Calculated properties

| crystal | space group | theory | remark | net magnetization [μB per atom] |
|---|---|---|---|---|
| LiNdS$_{2}$ | Pmma | r2SCAN meta-GGA | 4f moments left out | 0.00 |
| CdHfO3 | I4/mcm | r2SCANh | - | 0.00 |
| YIn3Cl6 | P21 | r2SCAN+rVV10 | - | 0.00 |
| PbYCl$_{5}$ | C2/c | r2SCAN+rVV10 | - | 0.00 |
| Gd$_{5}$Ge$_{3}$C | P6$_{3}$/mcm | r2SCAN meta-GGA | - | 0.00 |
| VMo$_{4}$B$_{15}$ | P$\bar{6}$m2 | DFT (PBE) | - | 0.00 |
| RbMoBr$_{6}$ | R$\bar{3}$m | r2SCAN+rVV10 | - | 0.12 |
| ZrIrB | P-62m | r2SCAN meta-GGA | - | 0.00 |